Calculated properties

| formula | symmetry | case | theory | remark | result |
|---|---|---|---|---|---|
| Si-I | - | O_i–Au_Si center, charge -1, Cs symmetry, local vibrational mode: the highest of 2, an asymmetric Si-O-Si stretch | DFT (r2SCAN) | - | isotope shift of the harmonic wavenumber (¹⁸O in place of ¹⁶O at the defect's O) -50.2 cm-1 |
| wurtzite GaN | P63mc | interstitial H next to interstitial N, charge 0, C1 symmetry, local vibrational mode: the highest of 8, mainly a stretch of N-H | DFT (r2SCAN) | - | isotope shift of the harmonic wavenumber (D in place of the defect's H) -883.2 cm-1; harmonic H/D wavenumber ratio (D in place of the defect's H) 1.370; isotope shift of the harmonic wavenumber (¹⁵N in place of ¹⁴N at an N 1.02 Å from the defect's H) -6.8 cm-1 |
| wurtzite ZnO | P63mc | vacancy of Zn next to interstitial H, charge -1, Cs symmetry, local vibrational mode: the 2nd highest of 5 found about its light atoms, a bend or wag of H across its bond to O | DFT (r2SCAN) | further local modes may be missing | isotope shift of the harmonic wavenumber (D in place of the defect's H) -222.8 cm-1; harmonic H/D wavenumber ratio (D in place of the defect's H) 1.341; isotope shift of the harmonic wavenumber (¹⁸O in place of ¹⁶O at an O 0.98 Å from the defect's H) -3.1 cm-1 |
| monoclinic HfO2 | - | Y_Hf–Si_Hf center, charge -1, C1 symmetry, local vibrational mode: the 3rd highest of 3, mainly a stretch of O-Si | DFT (r2SCAN) | its lab check passed, but had no case like this; the structure may be metastable in r2SCAN; may lie within the host's longitudinal optical band | isotope shift of the harmonic wavenumber (³⁰Si in place of ²⁸Si at the defect's Si) -5.5 cm-1 |